Computed values

rhombohedral RbYS₂ in R-3m, Y_Rb
functional: DFT-HSE06
remark: further charges may be stable
(2+/1+) charge transition level above the VBM: 2.84 eV
(2+/1+) charge transition level below the CBM: 0.42 eV

Mg2SiO4 in Fd-3m, Si on Mg's site
functional: DD-RSH-CAM
(2+/0) charge transition level above the VBM: 6.39 eV
(2+/0) charge transition level below the CBM: 2.80 eV
(0/1-) charge transition level above the VBM: 8.23 eV
(0/1-) charge transition level below the CBM: 0.95 eV
(1-/2-) charge transition level above the VBM: 8.55 eV
(1-/2-) charge transition level below the CBM: 0.63 eV

monoclinic Li₂In₂SiSe₆ in Cc, Mg_Li, Wyckoff position 4a (0.21, 0.3, 0.67)
functional: DFT-HSE06
remark: further charges may be stable
(1+/0) charge transition level above the VBM: 2.41 eV
(1+/0) charge transition level below the CBM: 0.05 eV

wurtzite-stannite CZGeS, Pm_Cu
functional: r2SCAN with HSE06 band edges
remark: further charges may be stable; 4f levels left out
(2+/0) charge transition level above the VBM: 0.94 eV
(2+/0) charge transition level below the CBM: 0.83 eV

Hg2Ge2AsP3 in C2, Hg vacancy
functional: r2SCAN with HSE06 band edges
remark: further charges may be stable
(0/1-) charge transition level above the VBM: 0.01 eV
(0/1-) charge transition level below the CBM: 0.48 eV
(1-/2-) charge transition level above the VBM: 0.03 eV
(1-/2-) charge transition level below the CBM: 0.46 eV

4H-SiC in P63mc, N on C's site next to interstitial F
functional: DFT-r2SCAN
(2+/0) charge transition level above the VBM: -0.03 eV

monoclinic NdCuS₂ in P2₁/c, Mg_Nd
functional: DFT-HSE06
remark: 4f levels left out
(1+/1-) charge transition level above the VBM: 0.19 eV
(1+/1-) charge transition level below the CBM: 1.87 eV

orthorhombic AgCuS (copper silver sulfide) in Cmcm, P_S
functional: r2SCAN with HSE06 band edges
(0/1-) charge transition level above the VBM: 0.04 eV
(0/1-) charge transition level below the CBM: 0.98 eV

orthorhombic BaSr₃O₄ in Cmmm, Srᵢ
functional: DFT-HSE06
remark: further charges may be stable
(2+/1+) charge transition level above the VBM: 3.76 eV
(2+/1+) charge transition level below the CBM: 0.41 eV

monoclinic hafnium(IV) oxide, V_O–V_Hf pair
functional: DFT-HSE06
remark: the host may rearrange around v_Hf–v_O(+1); the host may rearrange around v_Hf–v_O(0)
(1+/0) charge transition level above the VBM: 1.43 eV
(1+/0) charge transition level below the CBM: 4.26 eV

HfZrO4 in Cmmm, In on Zr's site
functional: DFT-HSE06
remark: further charges may be stable
(1+/0) charge transition level above the VBM: 0.20 eV
(1+/0) charge transition level below the CBM: 5.11 eV
(0/1-) charge transition level above the VBM: 0.37 eV
(0/1-) charge transition level below the CBM: 4.94 eV

alpha-germanium(II) telluride in R3m, Y_Ge
functional: DFT-HSE06
remark: further charges may be stable
(1+/0) charge transition level above the VBM: 0.73 eV
(1+/0) charge transition level below the CBM: 0.00 eV

monoclinic SbS₂ in C2/m, V_Sb, 4i Wyckoff site with reduced coordinates (0.12, 0, 0.41)
functional: DFT-HSE06
(1+/1-) charge transition level above the VBM: 0.67 eV
(1+/1-) charge transition level below the CBM: 1.05 eV

monoclinic SrGa₂O₄ (strontium gallate) in P2₁/c, Gaᵢ
functional: r2SCAN with HSE06 band edges
remark: further charges may be stable
(3+/1+) charge transition level above the VBM: 2.94 eV
(3+/1+) charge transition level below the CBM: 2.00 eV

rhombohedral RbSmO₂ in R-3m, Hᵢ
functional: DFT-HSE06
remark: 4f levels left out
(1+/1-) charge transition level above the VBM: 3.61 eV
(1+/1-) charge transition level below the CBM: 1.32 eV

monoclinic Sr₃B₂S₆ in C2/c, Mn_Sr, Wyckoff site 8f, x = 0.16, y = 0.49, z = 0.59
functional: r2SCAN with HSE06 band edges
(0/1-) charge transition level above the VBM: 2.38 eV
(0/1-) charge transition level below the CBM: 0.92 eV
(1-/2-) charge transition level above the VBM: 3.13 eV
(1-/2-) charge transition level below the CBM: 0.17 eV

monoclinic C₁₈H₆F₆N₂O₄ in P2₁/c, V_O, reduced coordinates (0.18, 0.66, 0.31), position 4e
functional: r2SCAN+rVV10 with HSE06 band edges
(0/1-) charge transition level above the VBM: 2.66 eV
(0/1-) charge transition level below the CBM: 0.74 eV

tetragonal Cd₃BeTe₄ in I-42m, V_Be
functional: r2SCAN+rVV10 with HSE06 band edges
(0/1-) charge transition level above the VBM: 0.39 eV
(0/1-) charge transition level below the CBM: 1.68 eV
(1-/2-) charge transition level above the VBM: 0.55 eV
(1-/2-) charge transition level below the CBM: 1.52 eV

chalcopyrite BeGeN₂, Geᵢ
functional: DFT-HSE06
(0/1-) charge transition level above the VBM: 3.64 eV
(0/1-) charge transition level below the CBM: 0.82 eV

1:2 ordered perovskite barium magnesium tantalum oxide, K_Ba, Wyckoff position 2d (1/3, 2/3, 0.34)
functional: r2SCAN with HSE06 band edges
remark: further charges may be stable
(0/1-) charge transition level above the VBM: 0.70 eV
(0/1-) charge transition level below the CBM: 4.16 eV

orthorhombic YMgInS₄ in Imma, Sn_In
functional: DFT-HSE06
(1+/0) charge transition level above the VBM: 1.70 eV
(1+/0) charge transition level below the CBM: 0.02 eV

alpha-aluminum(III) oxide in R-3c, V_O–F_O pair
functional: DFT-r2SCAN
remark: F_O–v_O(-2) has rearranged away from the named sites
(1-/2-) charge transition level above the VBM: 7.12 eV

LiSr2(CN2)Br3 in Fd-3m, N vacancy
functional: r2SCAN with HSE06 band edges
(1+/0) charge transition level above the VBM: 4.23 eV
(1+/0) charge transition level below the CBM: 1.00 eV
(0/1-) charge transition level above the VBM: 4.58 eV
(0/1-) charge transition level below the CBM: 0.65 eV
(1-/2-) charge transition level above the VBM: 5.06 eV
(1-/2-) charge transition level below the CBM: 0.16 eV

Ga3AlN4 in Cm, interstitial H
functional: DD-RSH-CAM
(1+/1-) charge transition level above the VBM: 3.33 eV
(1+/1-) charge transition level below the CBM: 0.93 eV

orthorhombic Sr₂GeO₄ (strontium orthogermanate) in Fddd, Oᵢ
functional: DFT-HSE06
(2+/1+) charge transition level above the VBM: 0.19 eV
(2+/1+) charge transition level below the CBM: 5.04 eV
(1+/0) charge transition level above the VBM: 0.91 eV
(1+/0) charge transition level below the CBM: 4.33 eV
(0/1-) charge transition level above the VBM: 2.97 eV
(0/1-) charge transition level below the CBM: 2.26 eV

γ-manganese tetraphosphide, Se_P, Wyckoff position 4a (0.2, 0.25, 0.44)
functional: r2SCAN with HSE06 band edges
remark: further charges may be stable
(1+/0) charge transition level above the VBM: 1.15 eV
(1+/0) charge transition level below the CBM: 0.57 eV

YOF in P21/c, Y vacancy
functional: r2SCAN with HSE06 band edges
(2-/3-) charge transition level above the VBM: 2.68 eV
(2-/3-) charge transition level below the CBM: 3.98 eV

triclinic ZnTaO₃F in P-1, V_F
functional: DFT-HSE06
remark: further charges may be stable
(1+/1-) charge transition level above the VBM: 4.69 eV
(1+/1-) charge transition level below the CBM: 1.29 eV

BaSiF6 in R-3m, As on Si's site
functional: DFT-HSE06
remark: further charges may be stable
(1+/1-) charge transition level above the VBM: 5.12 eV
(1+/1-) charge transition level below the CBM: 5.05 eV
(1-/3-) charge transition level above the VBM: 8.75 eV
(1-/3-) charge transition level below the CBM: 1.42 eV

La2O2Te in I4/mmm, interstitial O
functional: DFT-HSE06
remark: further charges may be stable
(0/2-) charge transition level above the VBM: 1.30 eV
(0/2-) charge transition level below the CBM: 1.48 eV

trigonal InSiSe₃ in P-31m, V_Se
functional: r2SCAN+rVV10 with HSE06 band edges
(2+/1+) charge transition level above the VBM: 0.37 eV
(2+/1+) charge transition level below the CBM: 1.27 eV
(1+/0) charge transition level above the VBM: 0.69 eV
(1+/0) charge transition level below the CBM: 0.95 eV

wurtzite gallium monoarsenide, Ga_As
functional: r2SCAN with HSE06 band edges
(0/1-) charge transition level above the VBM: 0.15 eV
(0/1-) charge transition level below the CBM: 1.19 eV
(1-/2-) charge transition level above the VBM: 0.72 eV
(1-/2-) charge transition level below the CBM: 0.63 eV